Simulation summary

1. tetragonal Ga4P3Bi (I-42m, No. 121): PET-OMAD-S (machine-learned potential) Hill-averaged shear modulus GH 37.33 GPa, Hill-averaged Young's modulus 94.42 GPa, second-order elastic constant C11 101.9 GPa, second-order elastic constant C12 49.42 GPa, second-order elastic constant C13 50.22 GPa, second-order elastic constant C33 98.33 GPa
2. rhombohedral GaCrMn2O6 (R3, No. 146): PET-OMat-S (machine-learned potential) Hill-averaged shear modulus GH 77.53 GPa, Hill-averaged Young's modulus 201.7 GPa, second-order elastic constant C11 292.5 GPa, second-order elastic constant C12 129.6 GPa, second-order elastic constant C13 105.7 GPa, second-order elastic constant C33 258.5 GPa
3. LiYbGa (P-6m2): MACE-MPA-0 (machine-learned potential) Hill-averaged shear modulus GH 16.39 GPa, Hill-averaged Young's modulus 41.85 GPa, second-order elastic constant C11 54.78 GPa, second-order elastic constant C12 19.48 GPa, second-order elastic constant C13 19.24 GPa, second-order elastic constant C33 55.99 GPa
4. rhombohedral Pb4S2SeTe (R3m, No. 160), ordered, space group R3m, 10% unlike pairs: SevenNet-0 (machine-learned potential) Hill-averaged shear modulus GH 20.25 GPa, Hill-averaged Young's modulus 52.63 GPa, highest Γ-point phonon frequency of the simulation cell 217.8 cm⁻¹, relative energy taking the R-3m atomic ordering with 40% unlike-species pairs as zero 2.101 meV/atom, ν_VRH 0.299, longitudinal acoustic velocity (polycrystalline average) 3.039 km/s
5. orthorhombic BiCu2BSe4 (Ama2, No. 40): PET-OMat-S (machine-learned potential) Hill-averaged shear modulus GH 17.51 GPa, Hill-averaged Young's modulus 47.19 GPa, ν_VRH 0.347, longitudinal acoustic velocity (polycrystalline average) 3.505 km/s, polycrystalline transverse sound velocity 1.694 km/s, Debye temperature (elastic) 200.7 K
6. tetragonal Hf2Si3C5 (I-4m2, No. 119): MACE-MPA-0 (machine-learned potential) Hill-averaged shear modulus GH 46.18 GPa, Hill-averaged Young's modulus 127.5 GPa, second-order elastic constant C11 322.7 GPa, second-order elastic constant C12 59.26 GPa, second-order elastic constant C13 146.4 GPa, second-order elastic constant C33 253.9 GPa
7. tetragonal ZnCo2Y3 (P4/mmm, No. 123): hybrid DFT (HSE06) (remark: doubtful) Hill-averaged shear modulus GH 43.96 GPa, Hill-averaged Young's modulus 107.2 GPa, second-order elastic constant C11 124.4 GPa, second-order elastic constant C12 26.50 GPa, second-order elastic constant C13 40.17 GPa, second-order elastic constant C33 109.2 GPa
8. trigonal WZrCaO6 (P312, No. 149): PET-OMat-S (machine-learned potential) Hill-averaged shear modulus GH 46.48 GPa, Hill-averaged Young's modulus 120.3 GPa, second-order elastic constant C11 235.0 GPa, second-order elastic constant C12 120.8 GPa, second-order elastic constant C13 49.65 GPa, second-order elastic constant C33 95.08 GPa
9. tetragonal CdK2GeO4 (I-4, No. 82): DFT (PBEsol) Hill-averaged shear modulus GH 15.09 GPa, Hill-averaged Young's modulus 41.13 GPa, second-order elastic constant C11 113.3 GPa, second-order elastic constant C12 33.44 GPa, second-order elastic constant C13 46.87 GPa
10. orthorhombic CdPbSe2 (Pmmn, No. 59), at the lattice parameters of PbZnSe2: rev-vdW-DF2 Hill-averaged shear modulus GH 17.26 GPa, Hill-averaged Young's modulus 45.63 GPa, ν_VRH 0.322, longitudinal acoustic velocity (polycrystalline average) 3.002 km/s, polycrystalline transverse sound velocity 1.539 km/s, Debye temperature (elastic) 170.6 K
11. cubic PdErAs (F-43m, No. 216): PET-OMat-S (machine-learned potential) Hill-averaged shear modulus GH 39.34 GPa, Hill-averaged Young's modulus 104.1 GPa, second-order elastic constant C11 134.7 GPa, second-order elastic constant C12 79.42 GPa, second-order elastic constant C44 49.86 GPa, ν_VRH 0.323
12. tetragonal TiZrHf6O2 (P4/mmm, No. 123): SevenNet-l3i5 (machine-learned potential) Hill-averaged shear modulus GH 40.85 GPa, Hill-averaged Young's modulus 110.0 GPa, second-order elastic constant C11 171.6 GPa, second-order elastic constant C12 110.1 GPa, second-order elastic constant C13 91.42 GPa, second-order elastic constant C33 154.6 GPa